Calculated properties

HSE12 predicts that the monoclinic ordered RbCl0.8I0.2 (010) surface [C2/m, monoclinic] (9.4 Å slab) has an ionization potential of 6.08 eV.
HISS+SOC predicts that a 2D sheet of triclinic ScSe2 [P-1, triclinic] (1 layer thick) has an ionization potential of 7.01 eV.
r²SCAN+D3(BJ)+SOC gives a 2D sheet of monoclinic Ga5InSe3Te3 [Cm, monoclinic] (2L) (remark: doubtful) an ionization potential of 5.21 eV.
r²SCAN+D3(BJ) gives the orthorhombic CNa (010) surface [Immm, orthorhombic] (8.1 Å slab) an ionization potential of 5.37 eV.